Q: What does DFT (LDA) give for TiRu5Si4 (P4/mmm) (remark: doubtful: it includes the strain energy of another functional's geometry)?
A: The E_form is -0.72 eV per atom.

Task: estimate the PET-OMat-S (machine-learned potential) result for CoPS (P21/c, monoclinic).
Answer: bulk elastic modulus 143 GPa

Task: estimate the rSCAN result for Ta2NbN3 (tantalum niobium nitride) (P-6, hexagonal).
Answer: electronic DOS in a window of about ±0.4 eV centered on the Fermi energy 0.112 states/eV per atom

Task: estimate the r²SCAN+D3(BJ) result for the (111) surface plane of PdIn2 intermetallic (Fm-3m, cubic) (14.7 Å film).
Answer: electronic DOS in a window of about ±0.2 eV centered on the Fermi energy 0.361 states/eV per atom